First-principles data

Calculations on InWO3 in Pm-3m with PET-MAD-S 1.6 (machine-learned potential) yield a mean atomic volume of 12.5 A^3/atom.
Calculations on Mg2SnSiN4 in Pc with DFT-PBE yield a conduction-band effective mass of 0.25 m_e.
With rSCAN, we obtain for the (0001) facet of 4H-germanium in P6_3/mmc (13.4 Å layer with hydrogen surface passivation) an electron affinity χ of 3.92 eV.
With PET-OMat-S (machine-learned potential), we obtain for SrCaTi2O6 in Fm-3m (remark: doubtful: the cell and its end members may not have kept one structure) a formation energy referenced to the Pm-3m phases of SrTiO3 and CaTiO3 of 2.367 meV atom⁻¹.
Calculations on YScIn2AlN5 in Imm2 with DFT (LDA) (remark: doubtful) yield a conduction-band effective mass of 0.41 m_e.
Calculations on Zr2Ti2NbN5 in Immm with PET-OMAD-S (machine-learned potential) (remark: without LO-TO splitting) yield a highest-frequency Γ mode without LO–TO splitting of 600 cm^-1.
With PBEsol+D3(BJ), we obtain for Hg substituting for Ga in In3GaSe3S in P3m1 (1 in 4) (remark: doubtful) a net spin magnetisation per cell of 0.164 μ_B and a maximum site-projected spin moment of 0.007 μ_B.
With SCAN, we obtain for the (110) surface of zinc-blende AlP in F-43m (5.8 Å film) an electron affinity χ of 5.10 eV.
With DFT-PBEsol, we obtain for the (010) facet of ZrTiSi2 in P2_1/m (5.5 Å thick layer) a work function Φ of 3.94 eV.
With DFT-PBEsol, we obtain for As substituting for O (site 1 of 5) in WReO6 in Pmma (8.33% As) an a-axis length of 5.350 angstrom, a b-axis lattice constant of 3.752 angstrom, a lattice parameter c of 11.23 angstrom, an average distance from the dopant site to its 2 nearest neighbors of 2.295 angstrom and a change in average atomic volume of 4.272 %.
Calculations on Cd substituting for Ni in perovskite KNiF3 in Pm-3m (1 in 6) with DFT-PBEsol yield a net spin magnetisation per cell of 1.998 μ_B and a maximum site-projected spin moment of 1.615 μ_B.
With DFT-r2SCAN, we obtain for a neutral titanium-on-cadmium antisite defect in CdMnTi2O6 in Pc (40 atoms per supercell) (remark: not the ground state) a net spin magnetisation per cell of 21.92 μ_B and a maximum site-projected spin moment of 4.120 μ_B.
With HSE06@PBE, we obtain for an ultrathin sheet of HfSSe in P3m1 (3-layer slab) an ionisation energy of 6.16 eV.
With DFT-PBE, we obtain for the (11-20) facet of CdZnO2 in R3m (5.1 Å thick layer) a surface energy σ of 0.68 J/m².
With DFT-r2SCAN, we obtain for LuScTa2O8 in Cm a directional harmonic mean hole mass ⟨1/mh*⟩⁻¹ of 7.183 m_e and a formation energy referenced to the C2/m phases of LuTaO4 and ScTaO4 of 8.215 meV atom⁻¹.
With HSE06@PBE, we obtain for the (110) surface of ZnO in F-43m (11.5 Å film) an electron affinity χ of 4.87 eV. In experiments on ZnO (wurtzite, P63mc), the electron affinity is 4.35 eV.